Within GFN1-xTB (tight binding), an As_S center (site 1 of 4) in hexagonal TaMo₃S₈ (P-6m2) (1 in 24) is found to have a density of states within about 0.4 eV of the Fermi level of 0.266 states/eV per atom.
gamma TiAl was studied in DFT (LDA), where its density of states within about 0.4 eV of the Fermi level equals 0.887 states/eV per atom.
Au2PbP2 (Cmcm) was studied in PBE+D3(BJ), where its density of states within about 0.4 eV of the Fermi level equals 0.294 states/eV per atom.
Within SCAN, Mo substituting for W in δ-WN (P-6m2) (1 in 18) is found to have a density of states within about 0.4 eV of the Fermi level of 0.488 states/eV per atom.
A neutral Ta interstitial in Ta2W2CN (P2/m) (24-atom cell) was studied in DFT-r2SCAN, where its density of states within about 0.4 eV of the Fermi level equals 0.446 states/eV per atom.
monoclinic Ta₆S₆AsSe₅ (Cm) (far pair) was studied in PBE+D3(BJ), where its density of states within about 0.4 eV of the Fermi level equals 0.669 states/eV per atom and its interaction energy of the pair (negative for attraction) equals -0.034 eV.
MAX-phase Nb₂GaC was studied in DFT-PBEsol, where its density of states within about 0.4 eV of the Fermi level equals 0.417 states/eV per atom.
Within DFT-r2SCAN, an Al_Si center in hexagonal MoSiC₂ (P6₃mc) (1 in 8) is found to have a density of states within about 0.4 eV of the Fermi level of 0.407 states/eV per atom.
Within optB88-vdW, a Vac_Nb⁰ center (site 2 of 2) in orthorhombic Nb₂WVO₈ (Cmm2) (24-atom cell) (remark: not the ground state) is found to have a density of states within about 0.4 eV of the Fermi level of 0.236 states/eV per atom, a spin polarisation near the Fermi level of 57.23 %, a net spin moment of the cell of 2.84 μB and a largest spin moment on one atom of 1.375 μB.
Within rev-vdW-DF2, CsOs2O6 (Fd-3m) (remark: doubtful: the average over energy may be far from the value at the Fermi level itself, and can even change the other way) is found to have a density of states within about 0.4 eV of the Fermi level of 0.607 states/eV per atom.
Within optB88-vdW, a Hfᵢ⁰ center in monoclinic HfTiSi₂ (P2₁/m) (32-atom cell) is found to have a density of states within about 0.4 eV of the Fermi level of 0.393 states/eV per atom.
Within DFT-PBEsol, hexagonal Co₂Al₅ (P6₃/mmc) is found to have a density of states within about 0.4 eV of the Fermi level of 0.275 states/eV per atom.
Within revPBE, C15 HfFe₂ is found to have a density of states within about 0.4 eV of the Fermi level of 0.769 states/eV per atom, a spin polarisation near the Fermi level of -7.38 % and a largest spin moment on one atom of 1.939 μB.
orthorhombic PdNiGe₂ (Pmn2₁) was studied in DFT-r2SCAN, where its density of states within about 0.4 eV of the Fermi level equals 0.313 states/eV per atom.
tetragonal ZrNbO₄ (P-4m2) was studied in DFT (LDA) (remark: doubtful), where its density of states within about 0.4 eV of the Fermi level equals 0.499 states/eV per atom.
A V_Sn⁰ center (3-fold site) in rhombohedral Sn₄As₃ (R-3m) (28-atom cell) was studied in DFT-PBEsol, where its density of states within about 0.4 eV of the Fermi level equals 0.381 states/eV per atom.
A neutral Si vacancy in Ni2Si (Fm-3m) (24-atom cell) was studied in DFT-PBE, where its density of states within about 0.4 eV of the Fermi level equals 0.439 states/eV per atom.
Within BLYP, hexagonal Cu₃Sn (P6₃/mmc) is found to have a density of states within about 0.4 eV of the Fermi level of 0.274 states/eV per atom.
Within LAK, orthorhombic ZrRuP (Pnma) is found to have a density of states within about 0.4 eV of the Fermi level of 0.500 states/eV per atom.
An In_Hg center in L10 PdHg (1 in 16) was studied in DFT-r2SCAN, where its density of states within about 0.4 eV of the Fermi level equals 0.307 states/eV per atom.
hexagonal TiMo₃S₈ (P-6m2) was studied in rev-vdW-DF2, where its density of states within about 0.4 eV of the Fermi level equals 0.152 states/eV per atom.
A Naᵢ⁰ center in tetragonal Na₅Cd₂As₃ (I4/mmm) (30-atom cell) was studied in LAK, where its density of states within about 0.4 eV of the Fermi level equals 0.135 states/eV per atom.
Within DFT (LDA), a S_N center (next to 1 Nb and 5 Ti) in tetragonal ZrTi₃NbN₅ (I4mm) (20% S) is found to have a density of states within about 0.4 eV of the Fermi level of 0.422 states/eV per atom.
trigonal Ga₃N₂P (P3m1) was studied in DFT-PBE, where its density of states within about 0.4 eV of the Fermi level equals 0.065 states/eV per atom.
hexagonal MoN (P6₃/mmc) was studied in revPBE, where its density of states within about 0.4 eV of the Fermi level equals 0.419 states/eV per atom.
orthorhombic PtNiGe₂(100) (Pmn2₁) (5.4 Å film) was studied in rev-vdW-DF2, where its density of states within about 0.4 eV of the Fermi level equals 0.525 states/eV per atom.
Within DFT-PBEsol, a Ptᵢ⁰ center in orthorhombic Pt₄GeSi₃ (Pmc2₁) (32-atom cell) is found to have a density of states within about 0.4 eV of the Fermi level of 0.253 states/eV per atom.
Within DFT-PBEsol, Mn3Fe3Sb2P (P-6) (remark: doubtful: it relaxed to a cell whose proportions differ from the given one's by over 8%) is found to have a density of states within about 0.4 eV of the Fermi level of 0.697 states/eV per atom, a spin polarisation near the Fermi level of -27.90 %, a largest spin moment on one atom of 2.984 μB and an energy of mixing from MnFeP and MnFeSb in the P-62m structure of 1.585 meV/atom.
trigonal In₃NPSb (P3m1) was studied in SCAN, where its density of states within about 0.4 eV of the Fermi level equals 0.194 states/eV per atom.
A V_Si⁰ center (next to 4 Sn) in rhombohedral Sn₂GeSi₅ (R3m) (32-atom cell) was studied in DFT-r2SCAN, where its density of states within about 0.4 eV of the Fermi level equals 0.175 states/eV per atom.
Within DFT-r2SCAN, hexagonal CeAuSn (P6₃mc) is found to have a density of states within about 0.4 eV of the Fermi level of 0.450 states/eV per atom, a spin polarisation near the Fermi level of 74.54 % and a largest spin moment on one atom of 1.000 μB.
In3NPAs (P3m1) was studied in DFT (LDA), where its density of states within about 0.4 eV of the Fermi level equals 0.109 states/eV per atom.